With rev-vdW-DF2, we obtain for a free-standing 2D crystal of tungsten molybdenum sulfide WMo₂S₆ (both in-plane lattice constants changed by +1.6%) an EA of 4.38 eV.
With r²SCAN+D3(BJ), we obtain for a free-standing 2D crystal of cadmium zinc chloride Cd₂ZnCl₆ (both in-plane lattice constants changed by +3.6%) an EA of 3.39 eV.
With HSE06@PBE, we obtain for a free-standing 2D crystal of SeTeW (both in-plane lattice constants changed by +2%) (remark: doubtful) an EA of 3.22 eV.
With DFT-PBE, we obtain for a sheet of CoCl2 (+1.2% biaxial strain in its plane) an EA of 5.94 eV.
Calculations on a sheet of HfZrSe4 (+1% biaxial strain in its plane) with rSCAN yield an EA of 5.12 eV.
With DFT-PBEsol, we obtain for a free-standing 2D crystal of Cd₃Cl₅I (remark: doubtful) an EA of 3.63 eV.
With revPBE, we obtain for a sheet of PbCl2 an EA of 4.01 eV.
With PBEsol+SOC, we obtain for a sheet of SnGeSe2 (+2% biaxial strain in its plane) (remark: doubtful) an EA of 3.77 eV.
Calculations on a free-standing 2D crystal of MoRe₂S₅Se with DFT-PBE (remark: doubtful) yield an EA of 4.41 eV.
With DFT-PBEsol, we obtain for a free-standing 2D crystal of SSb₆Se₄Te₄ (remark: doubtful) an EA of 4.62 eV.
With DFT (LDA), we obtain for a sheet of In4Te2SeS (-1.5% uniaxial strain along a shortest lattice vector) (remark: doubtful) an EA of 4.62 eV.
With PBE0@PBE, we obtain for a free-standing 2D crystal of CdBr₂ (cadmium bromide) an EA of 3.45 eV.